When InAlGa2P4 (Cm) is calculated with WC, the hole mass (harmonic mean over directions) is 0.256 m_e.

We ran PBE+D3(BJ) on a sheet of BiTeCl (P6_3mc) (2-layer stack) and found that its hole mass (harmonic mean over directions) is 1.587 m_e.

We ran rev-vdW-DF2 on HfSSe (C2/m) and found that its hole mass (harmonic mean over directions) is 0.263 m_e.

When ScGa2AlN4 (Cm) is calculated with GGA-PBE (remark: doubtful), the hole mass (harmonic mean over directions) is 0.740 m_e.

We ran GGA-PBEsol on Mn2SO3 (Pmc2_1) (remark: doubtful: the gap is so narrow that the bands may be inverted) and found that its hole mass (harmonic mean over directions) is 1.589 m_e.

When Li6CdBr8 (Fm-3m) is calculated with r²SCAN+D3(BJ) (remark: doubtful), the hole mass (harmonic mean over directions) is 1.203 m_e.

When Cs2FI (P4/mbm) is calculated with WC, the hole mass (harmonic mean over directions) is 0.850 m_e.

When Lu2ScAlO6 (R3) is calculated with BLYP, the hole mass (harmonic mean over directions) is 1.792 m_e.

We ran DFT-LDA on AgSO3F (C2/m) (remark: doubtful) and found that its hole mass (harmonic mean over directions) is 3.173 m_e.

We ran r²SCAN+D3(BJ) on B1 SrSe and found that its hole mass (harmonic mean over directions) is 0.457 m_e.

When a sheet of 3R-MoSe2 (R3m) (4-layer stack) is calculated with rev-vdW-DF2, the hole mass (harmonic mean over directions) is 1.018 m_e.

When Cr2TaNbO8 (Imm2) is calculated with PBE+rVV10L+U, the hole mass (harmonic mean over directions) is 1.891 m_e and the largest spin moment on one atom is 2.868 μB.

When Mg6AsP2Br3 (R32) is calculated with TPSS, the hole mass (harmonic mean over directions) is 0.596 m_e and the energy of mixing from Mg2PBr and Mg2AsBr in the P-6m2 structure is -1.026 meV/atom.

We ran DFT-LDA on MgGe3O4 (Amm2) and found that its hole mass (harmonic mean over directions) is 1.240 m_e.

We ran r²SCAN+rVV10 on a sheet of PbBr2 (P6_3mc) (2-layer stack) (remark: doubtful) and found that its hole mass (harmonic mean over directions) is 2.732 m_e.

When cubic perovskite BaTiO3 is calculated with r²SCAN (remark: doubtful), the hole mass (harmonic mean over directions) is 1.185 m_e.